Calculated properties

crystal & symmetry & system & theory & remark & result \\
\hline
Janus SnSSe & - & As substitutional on Se (As$_{\mathrm{Se}}$), x_As = 25% & rev-vdW-DF2 & - & a-axis lattice constant 3.845 Å; lattice parameter c 5.497 Å; avg. dopant–NN distance (3 neighbors) 2.728 Å; ΔV/V (per-atom volumes) -4.507 % \\
SnC & P63mc & In substituting for Sn (site 2 of 2), 1 in 16 & DFT-PBEsol & doubtful & ΔE$_{sub}$ 1.08 eV \\
MgCdS2 & P3m1 & (11-20) surface, 8.2 Å film & DFT-r2SCAN & - & mean nearest-neighbour distance 2.420 Å; vertical distance between the film's topmost and bottommost nuclei 6.625 Å; smallest interatomic separation 2.367 Å \\
Al & - & (001) film, about 10 Å thick, with Ni for the outermost Al & PBEsol+SOC & - & computed energy gap 0.00 eV \\
A-type lutetia & - & (0001) surface, film 5.8 angstroms in thickness & PBE+D3(BJ) & - & ionization energy 6.44 eV \\
Ga4Al2P3Sb3 & P-4m2 & neutral Ga vacancy (site 2 of 2), 24-atom cell & DFT-PBE & - & average nearest-neighbor outward relaxation at the defect site -0.346 Å; largest host-atom relaxation distance 0.893 Å \\
HfZrC2 & P4/mmm & (110) surface, 11.5 Å film & PBE+SOC & - & N(E) within ~0.2 eV of E$_F$ 0.195 states/eV per atom \\
rhombohedral BiSbSe$_2$Te & R$\bar{3}$m & sheet, 2L & PBEsol+D3 & - & ionization energy 5.55 eV \\
tetragonal ScIn$_3$Te$_4$ & I$\bar{4}$2m & (100) surface, film 8.3 angstroms in thickness & DFT (LDA) & - & ionization energy 5.27 eV \\
triclinic Li$_2$MgC$_2$O$_6$ & P$\bar{1}$ & - & HSE06@PBE & - & computed energy gap 6.62 eV \\
hexagonal TiMoN$_2$ & P$\bar{6}$m2 & - & PET-OMAD-S (machine-learned potential) & - & VRH shear modulus G 194.0 GPa; isotropic Young's modulus in the Voigt–Reuss–Hill (VRH) scheme 478.1 GPa; C$_{11}$ 548.0 GPa; C$_{12}$ 160.5 GPa; C$_{13}$ 156.0 GPa; C$_{33}$ 641.6 GPa \\
rhombohedral ordered Ga$_{0.8}$Al$_{0.2}$P$_{0.4}$As$_{0.6}$ & R3m & - & PET-OMat-S+D3(BJ) (machine-learned potential) & - & E$_f$ -0.35 eV/atom \\
GaAl2P3 & P3m1 & (11-20) surface, 7.8 Å film & MS2 & - & computed smallest valence-to-conduction band gap at the same k-point 1.820 eV \\
orthorhombic CoSBr & Pmmn & sheet, 2L & WC+SOC & - & vacuum work function 5.67 eV \\
cubic CsRbScInF$_6$ & F$\bar{4}$3m & - & SevenNet-0 (machine-learned potential) & doubtful: the cell and its end members may not have kept one structure & alloy formation enthalpy from the Fm$\bar{3}$m parent compounds Cs$_2$ScInF$_6$ and Rb$_2$ScInF$_6$ 0.285 meV atom⁻¹ \\
SnSb2S2Te2 & R-3m & (10-11) surface, 10.6 Å film & DFT (LDA) & doubtful: it includes the strain energy of another functional's geometry & specific surface energy 0.41 J/m2 \\